r2SCAN+rVV10 predicts that a film of Y<sub>3</sub>Ge<sub>5</sub>(001) on Ru(10-10) has a work of separation per unit area of 3.88 J/m2, a shortest interfacial contact distance of 2.41 Å and a work function of Y<sub>3</sub>Ge<sub>5</sub> minus that of Ru of -0.49 eV. r2SCAN+rVV10 predicts that P63/mmc TaS2(0001) on R-3m Bi2Te3(0001) (remark: this method failed a lab check: work of separation) has a work of separation per unit area of 0.29 J/m2. r2SCAN+rVV10 gives a film of Cu<sub>2</sub>CdSnTe<sub>4</sub>(001) on Rh<sub>2</sub>S<sub>3</sub>(100) a work of separation per unit area of 1.00 J/m2, a shortest interfacial contact distance of 2.31 Å and an interface dipole of -0.81 eV. r2SCAN+rVV10 predicts that Os(0001) on InTaO4(010) (wolframite structure) (remark: this method failed a lab check: a work of adhesion's change between two substrates) has an interface separation energy of 1.84 J/m2, an adhesion energy W<sub>ad</sub> (capped at twice the metal's surface energy) of 1.84 J/m2 and a wetting angle θ of 120 deg. r²SCAN predicts that a film of V<sub>3</sub>Pd on BP(001) has an interfacial energy γ of 0.96 J/m2. r2SCAN+rVV10 gives a film of MoSe<sub>2</sub>(0001) on Ta<sub>2</sub>O<sub>5</sub>(100) a work of separation per unit area of 0.40 J/m2, a shortest interfacial contact distance of 3.04 Å and an interface dipole of -0.14 eV. r2SCAN+rVV10 with HSE06 band edges gives Ccce AuSn4(110) on Fm-3m Na2S(110) (remark: this method failed a lab check: a barrier's change between two metals on one substrate) an E<sub>c</sub> − E<sub>F</sub> at the interface of 0.88 eV and an E<sub>F</sub> − E<sub>v</sub> at the interface of 2.71 eV. r2SCAN+rVV10 with HSE06 band edges gives the c-BN(110)/hexagonal CdSe(11-20) interface a valence band offset ΔE<sub>v</sub> (positive if lower in CdSe) of -1.40 eV and a conduction band offset ΔE<sub>c</sub> (positive if lower in CdSe) of 2.94 eV. r2SCAN+rVV10 gives a MgAl<sub>2</sub>S<sub>4</sub>/ZrNCl heterobilayer an interlayer adhesion energy of 12.50 meV/Å^2, an interlayer distance of 3.436 Å and an interface dipole of 0.021 eV. r2SCAN+rVV10 with HSE06 band edges gives TmAu(110) on Zn<sub>2</sub>SnO<sub>4</sub>(010) [spinel (110)] (remark: this method failed a lab check: a barrier's change between two metals on one substrate; 4f levels left out) an E<sub>c</sub> − E<sub>F</sub> at the interface of -0.17 eV and an E<sub>F</sub> − E<sub>v</sub> at the interface of 2.98 eV. r²SCAN predicts that a film of ScSi on Si(110), with Cl segregated at the interface has an interfacial energy γ of 0.61 J/m2. r2SCAN+rVV10 with HSE06 band edges predicts that NiAl(110) on Sr2TiO4(001) (K2NiF4 structure) has an E<sub>c</sub> − E<sub>F</sub> at the interface of 0.07 eV. r²SCAN gives RhBi on 4H-SiC(0001) an interfacial energy γ of 0.97 J/m2. r²SCAN gives a film of ScRh<sub>3</sub> on 4H-SiC(000-1) an interfacial energy γ of 0.60 J/m2. r2SCAN with HSE06 band edges predicts that a film of PtSi on Si(110), with Se segregated at the interface (remark: this method failed its lab check) has an E<sub>c</sub> − E<sub>F</sub> at the interface of 0.21 eV and an E<sub>F</sub> − E<sub>v</sub> at the interface of 0.91 eV. r2SCAN+rVV10 predicts that the CuInSe<sub>2</sub>(110)/AlInP<sub>2</sub>(112) [zincblende (110)] interface, lattice match 2 (remark: not checked against measurements) has a valence band offset ΔE<sub>v</sub> (positive if lower in AlInP<sub>2</sub>) of 0.65 eV and a conduction band offset ΔE<sub>c</sub> (positive if lower in AlInP<sub>2</sub>) of -1.13 eV.